Computed values

With ωB97M-V/C-PCM//B3LYP-D4, we obtain for the oxidation of the Si–H bond in the silicon cluster model SiH(SiH$_{3}$)$_{2}$–H by HO$_{2}$⁻ in aqueous solution (1 M etchant solution, multistep oxidation mechanism, no additional H₂O modeled explicitly) (remark: this method missed its lab check; probably too high, as this functional overestimates saddles with a long O-O bond; with so few waters the separated reactants lie too high, so the etchant seems too reactive) a Gibbs free energy change from the free reactants to the second transition state (H–O bond forms as the Si–H and O–O bonds break) at 25 °C of 30.8 kJ mol⁻¹. Calculations on the aqueous cleavage of the Hf-O bond of Hf(OH)3-OY(OH)2(H2O) (a cluster model of doped or mixed HfO2) by H3PO4 (3 further explicit waters, etchant at 1 mol/L, a path on which the metal first binds the new group) with PBE0-D3(BJ)/SMD//B3LYP-D4 (remark: this method missed its lab check; in ωB97M-V/SMD it lies below a neighboring minimum, so is no barrier from that side; includes the metal's uptake of water; the metal may hold too few waters; forms with a further bridge, which can be much lower, were left out) yield a Gibbs energy ΔG of transition state 2 (transfer of hydrogen) relative to the infinitely separated reactants at 25 °C of -148.5 kJ mol⁻¹.